First-principles data

Q: What does r2SCAN give for B in place of Si at the interface of SiO2 on Si(001), abrupt model (1.69×10¹⁴ per cm²) (remark: energies inside the insulator are largely the cost of charging the slab; an idealized interface; this method failed its lab check)?
A: The energy relative to the main interface site (in place of Si, in the interior of Si) is 0.29 eV, the energy relative to the main interface site (in place of Si, in the sixth atomic layer of Si) is 0.26 eV, the energy relative to the main interface site (in place of Si, in the third atomic layer of Si) is 0.24 eV, the energy relative to the main interface site (in place of Si, in the second atomic layer of Si) is 0.00 eV, the energy relative to the main interface site (in place of Si, in the first atomic layer of Si) is 0.88 eV and the energy relative to the main interface site (in place of Si, in the interior of SiO2) is 3.23 eV.